- ZrTiN (No. 65): GGA-PBE lowest zone-center optical phonon frequency (negative if imaginary) 69.53 1/cm